| compound | space group | method | result |
|---|---|---|---|
| V4CuRe3As4 | I4mm | PBEsol | V/N 14.1 Å^3/atom |
| rhombohedral CaCu4As2 | R-3m | r2SCAN+SOC | DOS within ~0.2 eV of E_F 0.188 states/eV per atom |